Calculated properties

RbCdBr$_3$ (space group Pm-3m) by PBEsol → lattice parameter a 5.450 Å, density ρ 4.488 g/cm3, average distance from each atom to its closest neighbor 2.951 Å; vs expt.: RbCdBr3 (NH4CdCl3 type, Pnma): density 4.68 g/cm³
Na2Te (space group Fm-3m), +0.8% uniaxial strain along [111] by PBE → lattice parameter a 7.350 Å, density ρ 2.904 g/cm3, average distance from each atom to its closest neighbor 3.178 Å, shortest bond length from Na to its first coordination sphere 3.178 Å, distance from sodium to the furthest atom in its first coordination sphere 3.197 Å, mean ε$_{trans}$ -0.192 %; vs expt.: unstrained Na2Te (Fm-3m): density 2.9 g/cm³; unstrained Na2Te (antifluorite, Fm-3m): a = 7.314 Å
Fe$_4$RhCo$_3$ (space group P4/mmm), P = 6 GPa by PBEsol → lattice parameter a 3.979 Å, lattice parameter c 5.681 Å, density ρ 9.288 g/cm3, average distance from each atom to its closest neighbor 2.427 Å, shortest bond length from Fe to its first coordination sphere 2.410 Å, distance from iron to the furthest atom in its first coordination sphere 2.962 Å
Ba2ZrTiS6 (space group P-3m1) by PBEsol → lattice parameter a 6.719 Å, lattice parameter c 5.974 Å, density ρ 4.309 g/cm3, average distance from each atom to its closest neighbor 2.628 Å, shortest bond length from S to its first coordination sphere 2.434 Å, distance from sulfur to the furthest atom in its first coordination sphere 2.522 Å